Within r²SCAN+rVV10, PuNCl [R-3m] is found to have an onset of opposite-spin states below the top of the valence band of 0.71 eV and an E_CBM(opposite spin) − E_CBM of 1.07 eV.
NbLi2O3 [P-1] was studied in r²SCAN, where its 4d-projected local density of states at the Fermi level per eV per niobium atom equals 0.11 and its 2p-projected local density of states at the Fermi level per eV per oxygen atom equals 0.012.
Within r²SCAN, the 197Au nuclear gamma resonance (NGR) spectrum of AuPt3LaB [P6/mmm] is found to have a QS(Au) of -2.71 mm/s, a V_zz at the Au nucleus of -25.5 ×10²¹ V/m² and a gold electric field gradient (EFG) asymmetry parameter of 0.00.
the Sb2TeSe2 (0001) [R3m]/HfO2 (111) [Fm-3m] interface was studied in r²SCAN+rVV10, where its potential step due to the interface dipole equals 0.03 eV.
Within r²SCAN, Sc2AuGe2 [P4/mbm] is found to have an Au quadrupolar coupling magnitude of 47.2 MHz and a highest ν_NQR(Au) of 23.6 MHz.
Within r²SCAN with HSE06 band edges, O vacancy in BaPd(PO4)2 [C2/m] (site 4i at 0.32 0 0.88) (remark: further charges may be stable) is found to have a no. of unpaired electrons for defect charge 0 of 2.
the Bi4Ge3O12 (100) [I-43d]/Cu2ZnGeS4 (001) [I-42m] heterojunction was studied in r²SCAN+rVV10 with HSE06 band edges (remark: this method missed its lab check), where its conduction band lineup (film measured from the substrate) equals 0.51 eV.
IrFe8Zr3 [R3m] was studied in r²SCAN, where its V_zz at the Ir nucleus equals -0.77 ×10²¹ V/m², its iridium electric field gradient (EFG) asymmetry parameter equals 0.00, its Ir quadrupolar coupling magnitude equals 15.2 MHz and its highest ν_NQR(Ir) equals 7.60 MHz.